Simulation summary

[r2SCAN+rVV10] AgIn3Sb2Te2 (space group P-4m2): shear modulus = 17 GPa, modulus of elasticity = 46 GPa